[rev-vdW-DF2] solid Ru(C5H6ClO2)3 (C5H6ClO2 has SMILES CC(=O)C(Cl)=C(C)[O-]), molecular crystal, space group C2/c, 2 formula units per primitive cell, hypothetical packing copied from the Fe analogue: density = 1.823 g/cm³, lattice constant along the unique axis = 9.293 Å
[r²SCAN+rVV10] silicon-doped HfO₂, monoclinic P21/c polymorph, 6.25% cation-site doping, clamped to the polar phase's (001) plane at +1% biaxial strain, in its own lowest orientation, one quasi-random Hf30Si2O64 cell: density = 9.852 g/cm³, effective polar phonon frequency = 345 cm-1